formula  symmetry  system  method  remark  result
pristine Ru(0001)  -  surface Ru atom (bonded to 9 Ru, and to O of the adsorbate; 0.1 Å above the adsorbate-free surface's top heavy atom) beside intact adsorbed SiMe3(OEt), areal coverage of 0.99 per square nanometer  r2SCAN on r2SCAN+rVV10 geometries  at best metastable, as a reacted form is lower  ground-state QTAIM charge of Ru 0.09 e; Bader charge of Ru with the core hole (hole charge included) -0.18 e
bare RuAl(110)  -  surface Ru atom (bonded to 6 Al and 4 Ru, and to O and Mo of the adsorbate; level with the adsorbate-free surface's top heavy atom) beside intact adsorbed MoO2Cl2, coverage 1.00 per nm²  r2SCAN on r2SCAN+rVV10 geometries  partly dissociated, with a bond stretched by over 18%; at best metastable, as a reacted form is lower  ground-state QTAIM charge of Ru -1.32 e; Bader charge of Ru with the core hole (hole charge included) -1.28 e
one Ru atom on free-standing monolayer 1H-MoSe2 with one Se vacancy in the upper face  -  where it lands from below  r2SCAN+rVV10  -  Bader charge of Ru 0.24 e; Hirshfeld moment on Ru 1.35 μ_B; total spin moment of the cell 2 μ_B; nearest-neighbour Ru–Se distance 2.35 angstrom; nearest-neighbour Ru–Mo distance 2.69 angstrom
additional ruthenium atom in an a-C:H matrix with 36 atomic percent hydrogen  -  charge state +2, averaged over the lowest-energy site in each cell  r2SCAN meta-GGA  the glass is a bond-switching model  Bader charge of Ru 0.74 e; total spin moment of the cell 0 μ_B
interstitially incorporated Ru in amorphous Ta₃N₅  -  charge state +4, averaged over the lowest-energy site in each cell  r2SCAN meta-GGA  a learned potential made the glass  Bader charge of Ru 1.33 e; total spin moment of the cell 2 μ_B
TiAlN₂  I4₁/amd, no. 141  Ru_Al, ordered phase of the alloy  r2SCAN meta-GGA  -  Bader charge on Ru 0.94 e; atomic magnetic moment of ruthenium 0.0 μ_B; relaxation volume 2.7 Å³; shortest Ru-N interatomic distance 2.11 angstrom
interstitially incorporated Ru in amorphous MoN  -  initially placed in the largest voids and relaxed, averaged over sites  r2SCAN meta-GGA  a learned potential made the glass  Bader effective charge of Ru at its stable site, positive for electron loss 0.34 e; Bader volume of Ru at its equilibrium site 14.5 Å³; m_Ru at the local minimum 0.0 μ_B; first-neighbour distance of the Ru atom at its local energy minimum 2.03 angstrom
4H-SiC  -  Ruᵢ, 4H polytype, charge -2, atom: Ru with 4 C at 2.09 to 2.11 Å and 6 Si at 2.26 to 2.28 Å, part of the defect  r2SCAN meta-GGA  -  Ru Bader charge q (ground state) -1.21 e